First-principles data

SiH$_{2}$I$_{2}$ on rutile TiO$_{2}$(110) with a fluorinated surface of 5.2 terminal and 5.2 bridging F per nm², undissociated, 0.87 molecules/nm² | r²SCAN+rVV10 (remark: the gap nearly closes, so it's sensitive to the cell and method; the surface is metastable, as it has a lower form; at best metastable, as a reacted form is lower in r2SCAN+rVV10) | d$_{min}$(I_ads···F_surf), nonbonded 3.38 Å | largest I-Si bond length change upon adsorption 0.004 Å | largest Si-H bond length change upon adsorption 0.000 Å